crystal; space group; case; method; specific surface energy [J/m2]
ZrTi3CrMn3Fe4; R3m; (01-15) surface; DFT (r2SCAN); 2.50